First-principles data

RPBE//rev-vdW-DF2 predicts that Mo(CH3C(CH2)(CH3)N) adsorbed on Si-terminated tetragonal MoSi2(112) (remark: the same calculation in rev-vdW-DF2 missed its lab check) has a formation energy ΔE<sub>f</sub> with respect to solid molybdenum and gaseous CH<sub>4</sub>, NH<sub>3</sub> and H<sub>2</sub> of 3.83 eV.
LAK on r2SCAN geometries predicts that a Zn atom (bonded to 4 O; 3.72 Å from the defect) at an O vacancy holding one H (charge +1; as H on metal; the missing O was bonded to 1 Ga and 2 Zn; nearest metals Ga at 1.5 Å, Zn at 2.0 Å, Zn at 2.6 Å, Ga at 2.9 Å and Ga at 2.9 Å) in InGaZnO<sub>4</sub> (amorphous, quench rate = 3 K/ps) (remark: such values missed their lab check; a learned potential made the glass; includes a lasting rearrangement of the glass) has a C_Q (e²qQ/h) of ⁶⁷Zn of 27.2 MHz.
r2SCAN+rVV10 gives wurtzite AlN with Be on 16.7% of the cation sites and Zr on 16.7% of the cation sites (stress-free, one quasi-random Al32Be8Zr8N48 cell) (remark: this method missed its lab check) a squared thickness-mode coupling factor k_t² of 12.8 %.
DFT (r2SCAN) predicts that the point defect Zn<sub>C</sub> in diamond (carbon) (remark: the spin is unsure) has a N<sub>unpaired</sub> (q = 0) of 2, a N<sub>unpaired</sub> (q = -1) of 1, a N<sub>unpaired</sub> (q = -2) of 0.0, a Zn local moment for q = 0 (PAW sphere) of 0.36 μ_B and a Zn local moment for q = -1 (PAW sphere) of 0.19 μ_B.
optB88-vdW on rev-vdW-DF2 geometries gives an ordered monolayer of the carboxylic acid C7H6O2 (R-COOH → RCOO* + H*, R = phenyl, H* on a surface anion) on α-Al<sub>2</sub>O<sub>3</sub> (surface orientation (0001), no adsorbates) (molecules packed at 2.56 per nm², 1 to a cell) (remark: not checked against measurements) a grafting energy per molecule from the vapour onto the ungrafted surface (favourable when negative) of -2.81 eV.
r2SCAN+rVV10 predicts that a Pca2_1 Hf<sub>0.5</sub>Zr<sub>0.5</sub>O<sub>2</sub> (001) slab in vacuum (8 cation layers) (polar axis: c, ordering: alternate Hf and Zr planes, cell area: 26 Å², adsorbed per face: 2 H<sub>2</sub>O/cell, positive-to-negative face transfer: 1 H⁺/cell) (remark: not checked against measurements) has a Δd_1,2/d<sub>bulk</sub> (cation layers counted from the positive-polarization face) of -0.2 %, a Δd_2,3/d<sub>bulk</sub> (cation layers counted from the positive-polarization face) of -0.5 %, a Δd_3,4/d<sub>bulk</sub> (cation layers counted from the positive-polarization face) of -0.1 %, a Δd_4,5/d<sub>bulk</sub> (cation layers counted from the positive-polarization face) of -0.1 %, a Δd_5,6/d<sub>bulk</sub> (cation layers counted from the positive-polarization face) of -0.1 % and a Δd_6,7/d<sub>bulk</sub> (cation layers counted from the positive-polarization face) of 0.2 %.
DFT (r2SCAN) gives P6_3mc ZnO with a substitutional Mo_Zn concentration of 8.8×10²⁰ cm⁻³ (2.08% of Zn sites) (periodic neutral impurities, r2SCAN lattice of the undoped host) (remark: not checked against measurements) a SOC correction to E<sub>F</sub> − E<sub>C</sub> in a rigid-band model of the pristine host at equal electron density of 0.000 eV.
r2SCAN ΔSCF predicts that the point defect B<sub>i</sub> in monoclinic hafnium oxide (#14) (charge +3, atom: O with 1 B at 1.43 Å and 3 Hf at 2.18 to 2.32 Å, 1.4 Å from the defect) (remark: such values missed their lab check) has an oxygen 1s core-electron binding energy minus its value at the same site in the defect-free lattice of 2.26 eV, an O 1s binding energy minus its site-averaged value in the defect-free lattice of 2.02 eV, an initial-state contribution to the O 1s core-level shift relative to the same site in the perfect crystal of 1.79 eV and a ΔE<sub>B</sub>(O 1s) due to final-state effects (vs. the same site in the pristine host) of 0.47 eV.
RPBE//rev-vdW-DF2 predicts that the reaction Pt(MeCp)(CH3)3* → Pt(MeCp)(CH3)2* + CH3* on Si-terminated PtSi(011) (axes b < a < c) has an intrinsic activation energy of the surface step, from the adsorbed reactant of 0.70 eV and an E<sub>TS</sub> − E(gas-phase reactant) of 0.77 eV.
DFT (r2SCAN) gives Al on Ir's site at the top of the slip by 1/6[11-2] on (111) in Ir (Fm-3m) a Q<sub>Bader</sub>(Al), site nearest the fault plane of 2.28 e, a nearest-neighbour distance of Al at the site closest to the fault plane of 2.658 Å, a QTAIM charge of Al at a site remote from the fault of 2.32 e, a shortest interatomic distance to Al at a site far from the fault of 2.703 Å and a relaxation volume far from the fault of -0.7 Å3.
DFT (PBEsol) predicts that the step along [010] on the Al-ended (100) surface of NiAl (Pm-3m) (unreconstructed, one layer high, from the vicinal (201) surface with terraces 5.7 Å wide, second lowest-energy edge termination in PBEsol at midway chemical potentials, whose least coordinated atom is Al with 6 neighbours, with 0.5 more Al atoms per period than the crystal and its terraces would have) (remark: the same calculation in r2SCAN+rVV10 missed its lab check) has a ledge energy per edge period with μ at the mean of its pure-element bounds of 698 meV, a formation energy per unit length of step edge (chemical potentials centered between the pure-element bounds) of 243.9 meV/Å, a ledge energy per edge period in equilibrium with a pure nickel reservoir of 1038 meV and a ledge energy per edge period in equilibrium with a pure aluminum reservoir of 359 meV.
r2SCAN + transition-state theory with r2SCAN vibrations gives titanium monosilicide (#62) (Si excess of 0.2 at.%) (remark: this method missed its lab check on diffusion in compounds; leaves out a mechanism that could be faster; a lower path may exist) an E<sub>a</sub> of the net-transport (non-tracer) diffusivity of Si along b at 300 °C of 2.67 eV, a log₁₀ of the b-axis Si diffusivity for net mass transport (not the tracer diffusivity) in cm²/s at 100 °C of -41.7, a log₁₀ of the b-axis Si diffusivity for net mass transport (not the tracer diffusivity) in cm²/s at 300 °C of -29.1, a log₁₀ of the b-axis Si diffusivity for net mass transport (not the tracer diffusivity) in cm²/s at 400 °C of -25.6, a frequency factor D<sub>0</sub> of the silicon net-transport diffusivity (not the tracer value), b-axis direction of 2e-06 cm²/s and a b-axis diffusion activation volume of Si for net transport, not tracer diffusion of 1.14 atomic volumes.
r2SCAN+rVV10//rev-vdW-DF2 gives the reaction star-C4* → CCC* + C* on Al/Ir-terminated IrAl(110) (star-C4: three bare carbon atoms around a fourth) (remark: not checked against measurements) a ΔE<sub>r</sub> (each adsorbed species calculated separately) of -0.81 eV.
BEEF-vdW on rescaled rev-vdW-DF2 geometries gives substitutional Pt on one Al site 1.1 Å below the Al-terminated Al<sub>3</sub>Ti(110) surface (remark: the same calculation in rev-vdW-DF2 missed its lab check on pure metals) a formation energy of substitutional Pt on the Al site (referenced to the elemental solids) of -0.71 eV and an energy of the impurity at this site relative to the same kind of site 4.0 Å deep (negative means more stable here) of -0.81 eV.
r2SCAN+rVV10 gives a shorted BaTiO<sub>3</sub> FeCAP (P4mm phase, (001) orientation) with RuO<sub>2</sub>-terminated SrRuO<sub>3</sub>(001) on both sides (17 cation planes thick, ending in BaO, cubic perovskite SrRuO3 strained to fit the film, abrupt single-domain model, with Ca in place of all the outermost cations at its top interface, polarized away from the top interface, planes counted from the interface that the polarization points away from) (remark: not checked against measurements) an out-of-plane polar displacement of cations relative to anions in cation layer 13 of 0.07 Å, an out-of-plane polar displacement of cations relative to anions in cation layer 14 of 0.09 Å, an out-of-plane polar displacement of cations relative to anions in cation layer 15 of 0.07 Å, an out-of-plane polar displacement of cations relative to anions in cation layer 16 of 0.08 Å and an out-of-plane polar displacement of cations relative to anions in cation layer 17 of 0.10 Å.
rev-vdW-DF2 gives further Cl atom added to Mo(110) with an existing Cl coverage of 7.1 atoms nm⁻² (in-plane cell area 1.12 nm²) (remark: the layer rearranges into a higher form than its reference, and a lower one may exist) a d<sub>min</sub>(Cl–Mo), adsorbate Cl to surface Mo of 2.47 Å.
r2SCAN+rVV10 gives H<sub>2</sub>S on clean Ru(0001) (0.99 intact molecules per nm²) (remark: at best metastable, as a reacted form is lower in r2SCAN+rVV10) a d<sub>min</sub>(S_ads-Ru_surf) of 2.32 Å and a maximum adsorption-induced S–H bond length change of 0.022 Å.
TASK predicts that an O vacancy near the interface of SiO2 on Si(001) (model 3) (5.6 Å into the amorphous SiO2 from interface 1, at a site bonded to 2 Si) (remark: one site in one model; shallow levels aren't counted) has a charge state of lowest formation energy over the whole Si band gap of 0.00 e.
r2SCAN on r2SCAN+rVV10 geometries predicts that reacted TaCl5 (split into Cl3Ta (on Co and Si), Cl (on Si) and Cl (on Co and Si)) on CoSi<sub>2</sub>(111) (bare, Si-Co-Si termination) (at a coverage of 0.91/nm²) (remark: other products may be lower) has a WF after adsorption of 5.39 eV.
hybrid DFT (HSE06) gives Nb on Mo's site in 2H-MoSe2 (P63/mmc) (with the pure elements as reservoirs) (remark: a hybrid suits this metal reservoir poorly; not checked against measurements) a defect formation energy E^f for a mid-gap Fermi level of -1.24 eV, a ground-state defect charge for E<sub>F</sub> − E<sub>V</sub> = E<sub>g</sub>/2 of -1 e, a formation energy at the VBM for charge state 0 of -0.70 eV and a formation energy at the VBM for charge state -1 of -0.53 eV.
transition-state theory on rev-vdW-DF2//r2SCAN+rVV10 gives acetic acid adsorbed on Cu<sub>2</sub>O(100) with a bridging OH density of 5.6 nm⁻², as a model of the native oxide on Cu (10 Pa gas pressure, 1.43 nm² cell) (remark: not checked against measurements) a log10 of the equilibrium fractional coverage by the intact molecule at 250 °C, ignoring reactions of -6.1.
r2SCAN+rVV10 gives the reaction Si-O + H2O → Si-OH + H-O of one molecule with one Si-O bond in amorphous Al2SiO5 (at one 1.66 Å bond picked as typical, with the attacked Si bonded to 4 O, and the leaving O to 1 Si and 2 Al at angles of 106° and 116° to the bond) (remark: a learned potential made the glass; the highest of 2 saddles; the attacked bond doesn't fully break; a higher saddle may lie on the way) a computed E<sub>g</sub>(Γ) at the transition state of 4.56 eV.
HSE06 (partly with r2SCAN force constants) + T-matrix and Boltzmann transport predicts that the point defect Hf<sub>B</sub> in cubic boron nitride (charge +1, defect conc. 1E20 cm-3, w/o free-carrier scattering) (remark: the same calculation in r2SCAN missed its lab check on dopants that give free carriers; the defect's scattering is probably a little low; from a small supercell, whose images affect the defect strongly) has a lattice thermal conductivity (T = 300 K, boundary mean free path Λ<sub>b</sub> = 20 nm) of 56.3 W/(m K), a lattice thermal conductivity (T = 300 K, boundary mean free path Λ<sub>b</sub> = 100 nm) of 133 W/(m K) and a lattice thermal conductivity (T = 300 K, boundary mean free path Λ<sub>b</sub> = 1000 nm) of 211 W/(m K).
r2SCAN+rVV10 predicts that a surface Mg atom (bonded to 5 O; 2.2 Å below the adsorbate-free surface's top heavy atom) beside intact adsorbed SiCl4 on clean (100)-oriented MgO surface (at a coverage of 0.71/nm²) (remark: a bond of the surface opens) has a shortest Mg–O bond length of 2.03 Å and a length of the longest magnesium–oxygen bond of 2.07 Å.
r2SCAN+rVV10 predicts that a CuInP<sub>2</sub>S<sub>6</sub> single layer adopting the CuInP<sub>2</sub>S<sub>6</sub>-type lattice (at -2% biaxial strain, uniform polarization reversal at fixed lattice, starting with the dipole pointing up, s is the path length over all atoms) (remark: not checked against measurements) has a vacuum-to-vacuum electrostatic potential step (top minus bottom, s = 0.24 Å) of 0.42 V, a vacuum-to-vacuum electrostatic potential step (top minus bottom, s = 0.48 Å) of 0.35 V, a vacuum-to-vacuum electrostatic potential step (top minus bottom, s = 0.71 Å) of 0.27 V, a vacuum-to-vacuum electrostatic potential step (top minus bottom, s = 0.95 Å) of 0.18 V, a vacuum-to-vacuum electrostatic potential step (top minus bottom, s = 1.17 Å) of 0.09 V and a vacuum-to-vacuum electrostatic potential step (top minus bottom, s = 1.43 Å) of 0.00 V.
scalar-relativistic PBE0 predicts that a single gas-phase pair of neutral N and Os atoms (ΔE = E<sub>pair</sub> − ΣE_atom, lowest electronic state identified) (remark: not checked against measurements; lacks spin-orbit coupling, which matters here) has an interatomic potential at 0.8 Å of 132.6 eV, an interatomic potential at 0.9 Å of 72.36 eV, an interatomic potential at 1 Å of 38.17 eV, an interatomic potential at 1.1 Å of 18.35 eV, an interatomic potential at 1.2 Å of 6.773 eV and an interatomic potential at 1.3 Å of 0.183 eV.
DFT (r2SCAN) gives a Ga atom (bonded to 5 O; 3.99 Å from the defect) at an O vacancy holding one H (charge -1; as H on metal; the missing O was bonded to 4 In; nearest metals In at 2.0 Å, In at 2.1 Å, In at 2.2 Å, In at 2.8 Å and Ga at 3.3 Å) in amorphous In-Ga oxide (In:Ga = 1:2) (remark: not checked against measurements; a learned potential made the glass; metals trap two of the electrons, and in HSE06 such forms are almost never as stable as charge +1; without the cell's charged background, about 0.2 eV higher per unit of positive charge; with the core hole its sign may differ) an initial-state Ga 1s core-level binding energy shift relative to the Ga average in the defect-free film of -0.09 eV and a Ga 1s binding energy shift without final-state effects, relative to the same atom in the absence of the defect of -0.25 eV.
DD-RSH-CAM predicts that the point defect K<sub>i</sub> in cubic yttrium oxide has a shortest K–O bond length, q = +1 of 2.47 Å and a shortest K–O bond length, q = 0 of 2.43 Å.
ωB97M-V/SMD//B3LYP-D4 predicts that the first intermediate in the aqueous cleavage of the Si-Ge bond of SiH(GeH3)(SiH3)-GeH3 (a cluster model of SiGe) by water (3 further explicit waters, in pure water, associative path; at this point: adduct) has a Si–Ge(leaving group) Wiberg bond index of 0.36, a q<sub>IAO</sub>(central Si) of 0.59 e, a leaving-germanium IAO charge of -0.20 e and a Si-O Wiberg bond order (new bond) of 0.55.
binary-encounter-Bethe (BEB) theory on Hartree-Fock orbitals with an ωB97M-V threshold predicts that gaseous SiH2Me (name: dihydrido(methyl)silicon) (remark: not checked against measurements) has a peak total electron-impact ionisation cross-section of 7.33 Å² and an energy of the electron-impact ionisation cross-section maximum of 62 eV.
DFT (r2SCAN) predicts that gadolinium-doped wurtzite AlN (8.33% of cation sites) (film orientation (0001), -3% biaxial strain, single quasi-random Al<sub>44</sub>Gd<sub>4</sub>N<sub>48</sub> supercell, mono-domain) (remark: the same calculation in r2SCAN+rVV10 missed its lab check) has a piezoelectric modulus d<sub>33</sub>,f of a laterally clamped film along the surface normal of 2.49 pm/V.
DD-PBE0 on HSE06 geometries gives a F<sub>i</sub>-B<sub>Si</sub> pair in low quartz (silica) (charge -1, spin 1/2, about C1 symmetry, nucleus: Si with 5 O at 1.64 to 1.84 Å, 1.84 Å from the atom with the most spin) a net unpaired spin inside the atomic Voronoi polyhedron of -0.016 electrons.